Calculated properties

clean rutile TiO$_{2}$(110), reaction N2H4 → NHNH2* + H* (dissociative adsorption), 1.15 nm² supercell by r²SCAN+rVV10 (remark: sensitive to the slab's thickness) -> length of the new H-O bond in the product 0.97 Å, length of the new N-Ti bond in the product 2.00 Å
low-cristobalite SiO$_{2}$(101) with 4.9 single silanol groups per square nanometre, reaction O-H* + VO(OiPr)3 → O-V(OH)(OiPr)3* (addition across a double bond), 1.63 nm² supercell by r²SCAN+rVV10 -> length of the new H-O bond in the product 0.97 Å, length of the new V-O bond in the product 1.93 Å